First-principles data

[rev-vdW-DF2] Cd3SeTe2 (space group #25): formation energy = -0.5 eV/atom
[DFT-r2SCAN] Sc2SbSe (space group #166): formation energy = -1.5 eV/atom
[PBEsol+D4+SOC] Ga4PAsSb2 (space group Pmm2): formation energy = -0.2 eV/atom
[r2SCAN+D3(BJ)] double perovskite BiLuBa2O6: formation energy = -2.7 eV/atom
[DFT-HSE06] WNb (space group P21/m): formation energy = 0.0 eV/atom
[DFT-r2SCAN] ZrMgSb (space group #129): formation energy = -0.6 eV/atom
[mBEEF] LiCaAs (space group P4/nmm): formation energy = -0.8 eV/atom
[SevenNet-l3i5 (machine-learned potential)] Ti3Al5 (space group P4/mmm): formation energy = -0.4 eV/atom